DFT results

cubic MgO (Fm-3m, #225), $\mathrm{Au_{Mg}}$ center / HSE06 hybrid DFT (remark: spin-orbit coupling matters here, and is left out; less sure for a partly filled d or f shell; the host's gap may be too narrow) / acceptor level (−/0) above E$_{v}$: 3.42 eV / acceptor level (−/0) below E$_{c}$: 3.12 eV
substitutional fluorine impurity (F_O) in amorphous In-Ga-Zn-O of composition In:Ga:Zn = 1:1:4, at an O site originally bonded to Ga at 1.84 Å, Ga at 1.88 Å, Zn at 2.02 Å, Zn at 2.25 Å, Fermi level at the conduction band minimum, against ½F2 and ½O2 / r2SCAN meta-GGA (remark: a learned potential made the glass; not checked against measurements; one site in one model; in a larger cell the conduction band may take its electrons; includes a lasting rearrangement of the glass) / formation energy at charge -1: 0.98 eV
clean GaAs(001)-c(4×4)β, reaction Ga(C2H5)3(g) → Ga(C2H5)2* + C2H5* (dissociative adsorption) at the two atoms of one dimer (bare As and bare As), the dimer is the middle one of its block, 1.28 nm² cell / r²SCAN+rVV10 (remark: not checked against measurements) / adsorption energy prior to reaction, negative for binding: -0.82 eV / reaction energy from separated reactants to product: -1.56 eV
the reaction RuO(C6H6)* → Ru(C6H6)* + O* on Ru(10-11) / rev-vdW-DF2 (remark: this method puts whole depositions too far uphill) / reaction energy with each species adsorbed separately: -0.27 eV
gaseous ZnMe(OSiMe3) / PBE0-D3(BJ) / Zn-C bond length (central atom to ligand): 1.902 Å / Zn-O bond length (central atom to ligand): 1.755 Å / intrinsic atomic orbital charge on the central Zn: 1.29 e / Bader partial charge on the Zn centre: 1.00 e
Si(001)-(2×1):H surface, apart from the reacting sites, reaction Si2H6(g) → SiH3* + SiH3* (dissociative adsorption) at the two atoms of one dimer (bare Si and bare Si), 2.36 nm² cell / RPBE//r²SCAN+rVV10 (remark: r2SCAN+rVV10 missed its lab check on barriers) / E$_{a}$ from the adsorbed state: 0.53 eV / E$_{TS}$ relative to separated reactants: 0.67 eV / reverse activation energy: 2.57 eV / energetic span of the reaction path (largest rise from any state to a later one): 0.67 eV
D022 NbPd3 (I4/mmm), r2SCAN structure / PBEsol + Boltzmann transport with a constant relaxation time (remark: the same calculation in r2SCAN missed its lab check on Hall coefficients for a constant mean free path) / 295 K ordinary Hall coeff. (low field, B along a, − for electrons, + for holes): 2.29 ×10⁻¹⁰ m³/C / normal Hall coefficient at 295 K in a weak magnetic field parallel to c (negative for n-type conduction): 4.28 ×10⁻¹⁰ m³/C / orientationally averaged weak-field ordinary Hall coefficient at 295 K: 2.95 ×10⁻¹⁰ m³/C
amorphous Si3N4 with 4.3 NH2 and 4.3 NH per nm², reaction N-H* + SiHCl3 → N-SiHCl2* + HCl, 1.16 nm² cell / rev-vdW-DF2//r²SCAN+rVV10 (remark: r2SCAN+rVV10 missed its lab check on barriers; its edge-sharing tetrahedra may be unusually reactive; one patch of a glass that a learned potential made; the slab has a lower form) / E$_{TS}$ relative to the separated reactants: -0.33 eV
gaseous [In(vinyl)Cl2]2 / PBE0-D3(BJ) / In-C bond length (central atom to ligand): 2.109 Å / shortest In–Cl bond distance between the central atom and a ligand: 2.327 Å / longest In–Cl coordination distance at the In center: 2.548 Å / intrinsic atomic orbital charge on the central In: 0.92 e / Bader partial charge on the In centre: 1.51 e / internuclear distance between the central atoms: 3.646 Å
Ta(110) with 0.8×10¹⁴ cm⁻² Cl adsorbed on the terrace, etch step *TaCl3 + *Cl → TaCl4(g) (the Ta is an adatom, and takes Cl from the terrace), 1.23 nm² cell / rev-vdW-DF2//r²SCAN+rVV10 (remark: not checked against measurements; a higher saddle may lie on the way; the open-shell product is less sure) / overall barrier including desorption (largest rise from any state to a later one): 5.18 eV
gas-phase dissociation ZrCl4(C2H4)⁺ (in loosely held pieces) → ZrCl3(C2H4) + Cl⁺ / ωB97M-V//ωB97X-D3(BJ) (remark: not checked against measurements; DFT may falsely share the charge between the ion's pieces) / 0 K dissociation energy: 7.26 eV
zinc blende BP (F-43m, #216), $\mathrm{Sb_{P}}$ center, neutral, 1e20 defects/cm³ / r²SCAN + T-matrix and Boltzmann transport (remark: this method missed its lab check) / mean phonon scattering rate at 1.5 THz due solely to defect-induced IFC changes: 0.0031 ns⁻¹ / mean phonon scattering rate at 2 THz due solely to defect-induced IFC changes: 0.0098 ns⁻¹ / mean phonon scattering rate at 3 THz due solely to defect-induced IFC changes: 0.055 ns⁻¹ / mean phonon scattering rate at 4 THz due solely to defect-induced IFC changes: 0.23 ns⁻¹ / mean phonon scattering rate at 6 THz due solely to defect-induced IFC changes: 3.4 ns⁻¹ / mean phonon scattering rate at 8 THz due solely to defect-induced IFC changes: 22 ns⁻¹
gaseous Mo(EtCp), name: (ethylcyclopentadienyl)molybdenum / PBE0-D3(BJ)//ωB97X-D3(BJ) (remark: not checked against measurements) / IP_ad (cation rearranges during geometry optimization): 5.55 eV / vertical EA: 0.80 eV / electron affinity E(optimized neutral) − E(optimized anion): 0.96 eV / VDE of the anion: 1.07 eV
substrate-free HfO$_{2}$ film 6 cation layers thick, cut parallel to the (010) plane of the antipolar Pbca crystal, indexed on a 10.0 × 5.2 × 5.0 Å cell, at +1.5% biaxial strain, bare / LDA on r²SCAN+rVV10 geometries (remark: not checked against measurements) / surface energy γ (mean of both faces, relative to the equally strained crystal): 1.89 J/m² / E$_{rel}$ (ref. bulk m-phase, P21/c, at zero strain): 576.5 meV per cation / E$_{bulk}$(parent crystal, same strain) − E$_{bulk}$(monoclinic P21/c, unstrained): 67.7 meV per cation / abs. face-to-face vacuum-level offset: 0.00 eV
clean monoclinic WO$_{3}$(001), ordered monolayer of the carboxylic acid C13H26O2 (R-COOH → RCOO* + H*, R = dodecyl, H* on a surface anion), 1.84 molecules per nm², 1 per cell / BEEF-vdW on rev-vdW-DF2 geometries (remark: not checked against measurements; protons moved, so the layer isn't quite the equation's product) / energy of reaction per attached molecule starting from the unfunctionalised substrate and the gas (negative if downhill): -1.60 eV
N substituting for O at the 180° domain wall on (110) in ferroelectric orthorhombic (Pca2_1) Hf$_{0.5}$Zr$_{0.5}$O$_{2}$, with the tetragonal pattern reversed and the polar layers in register, cations ordered in planes that alternate along c, charge -1, defect at (0.25, 0.75, 0.25) of the non-polar parent's cell, 3-fold O site, one defect per 74 Å² of wall, wall moving with oxygen crossing the cation plane / r²SCAN+rVV10 (remark: not checked against measurements; depends on the cell's width) / barrier to domain-wall motion in the defect-free reference, same wall area: 0.245 eV